r²SCAN predicts that Mg8Ir2Au [C2/m] has a states at the Fermi level of 0.34 per eV per atom. r²SCAN gives Ca8Cu2Ga [Cm] a states at the Fermi level of 0.59 per eV per atom. r²SCAN gives Sr3GaAlGe2 [Imm2] a states at the Fermi level of 0.26 per eV per atom. r²SCAN gives Zr2Fe3Si4 [Cmce] a states at the Fermi level of 0.42 per eV per atom. r²SCAN gives Y3PtZn3 [Imm2] a states at the Fermi level of 0.75 per eV per atom. r2SCAN+rVV10 predicts that CuIn2Se4 [I-4] has a states at the Fermi level of 0.68 per eV per atom. r²SCAN gives ordered NiGa0.2Al0.8 [P4/mmm] a states at the Fermi level of 0.40 per eV per atom. r²SCAN gives Hf3Zr2Pt3 [P63/mcm] a states at the Fermi level of 0.66 per eV per atom. r2SCAN+rVV10 gives CeAs [Fm-3m] a states at the Fermi level of 0.92 per eV per atom. r²SCAN predicts that Pd2Au3Sn2 [C2/m] has a states at the Fermi level of 0.31 per eV per atom. r²SCAN gives BaPt2Ge2 [I4/mmm] a states at the Fermi level of 0.44 per eV per atom. r²SCAN gives MgIr2In2 [Immm] a states at the Fermi level of 0.32 per eV per atom.